Computed values

PBEsol gives CsCl-type PdCu a density of electronic states g(E) within roughly 0.4 eV on either side of the Fermi level of 1.135 states/eV per atom, a GH of 52.62 GPa, an aggregate Young's modulus Y (VRH) of 144.2 GPa, a stiffness matrix element C11 of 208.1 GPa, a stiffness matrix element C12 of 173.3 GPa and a stiffness matrix element C44 of 105.8 GPa. revTPSS gives Li2BaSbP (I4mm, #107) (remark: doubtful: it includes the strain energy of another functional's geometry) a ΔEf of -0.86 eV/atom.